Computed values

crystal  space group  case  method  result  measured
monoclinic HfMo4N5  C2/m, no. 12  -  DFT (PBEsol)  ρ_calc 10.16 g/cm³; average nearest-neighbour interatomic distance 2.107 Å; lattice constant a 10.36 Å; b 3.113 Å; unit cell dimension c 7.275 Å; conventional unit cell angle β 118.2 deg  -
delta-WN  P-6m2, no. 187  -  DFT (PBE)  ρ_calc 15.87 g/cm³; average nearest-neighbour interatomic distance 2.203 Å; lattice constant a 2.866 Å; unit cell dimension c 2.909 Å; average N-site bond length (6 nearest neighbors) 2.203 Å  density 15940 kg/m³ (hexagonal), a = 2.893, c = 2.826 Å (simple hexagonal, 298 K)
C15 TaV2  Fd-3m, no. 227  (001) biaxial strain, ε = +1.2%  DFT (PBE)  ρ_calc 10.27 g/cm³; average nearest-neighbour interatomic distance 2.654 Å; shortest Ta–X distance (X in the first shell) 2.926 Å; longest Ta–X distance (X = first-shell neighbor) 3.098 Å; (001) out-of-plane strain -1.543 %  -
tetragonal TaSbSe5  I4mm, no. 107  -  DFT (PBE)  ρ_calc 3.515 g/cm³; average nearest-neighbour interatomic distance 2.510 Å; lattice constant a 6.611 Å; unit cell dimension c 15.08 Å; average Se-site bond length (2 nearest neighbors) 2.664 Å  -
WSnTe4  P3m1  -  rVV10  ρ_calc 7.427 g/cm³; average nearest-neighbour interatomic distance 2.899 Å; lattice constant a 3.907 Å; unit cell dimension c 13.75 Å; average Te-site bond length (3 nearest neighbors) 2.900 Å  -
trigonal ordered ZnCl1.5Br0.5  P3m1, no. 156  -  PBE+D3(BJ)  ρ_calc 3.939 g/cm³; average nearest-neighbour interatomic distance 2.501 Å; lattice constant a 3.608 Å; unit cell dimension c 11.86 Å; average Zn-site bond length (6 nearest neighbors) 2.509 Å  -
TiSi3O8  C2  -  DFT-LDA  ρ_calc 2.183 g/cm³; average nearest-neighbour interatomic distance 1.625 Å; b 7.508 Å; conventional unit cell angle β 90.00 deg; average Ti-site bond length (4 nearest neighbors) 1.789 Å  -
cubic WS2  Pa-3, no. 205  at 0.5 GPa  rev-vdW-DF2  ρ_calc 8.057 g/cm³; average nearest-neighbour interatomic distance 2.418 Å; closest interatomic contact involving tungsten 2.418 Å  WS2 (P63/mmc) at ambient pressure: density 7.51 g/cm³
Ag3YBr6  Fm-3m  -  DFT (r2SCAN)  ρ_calc 4.503 g/cm³; average nearest-neighbour interatomic distance 2.966 Å; lattice constant a 10.96 Å; mean distance between the Ag site and its first-shell neighbors 3.647 Å  -
monoclinic Ce3TiO8  C2/m, no. 12  -  DFT (PBEsol)  ρ_calc 6.806 g/cm³; average nearest-neighbour interatomic distance 2.180 Å; lattice constant a 12.19 Å; b 3.779 Å; unit cell dimension c 6.397 Å; conventional unit cell angle β 99.27 deg  -
rhombohedral RuNi2Cu  R3m, no. 160  -  DFT (PBEsol)  ρ_calc 10.14 g/cm³; average nearest-neighbour interatomic distance 2.475 Å; lattice constant a 2.554 Å; unit cell dimension c 24.54 Å; average Ru-site bond length (12 nearest neighbors) 2.564 Å  -
trigonal Sn3SSe2  P-3m1, no. 164  -  DFT (PBEsol)  ρ_calc 5.957 g/cm³; average nearest-neighbour interatomic distance 2.925 Å; lattice constant a 4.157 Å; unit cell dimension c 10.17 Å; average Sn-site bond length (6 nearest neighbors) 2.939 Å  -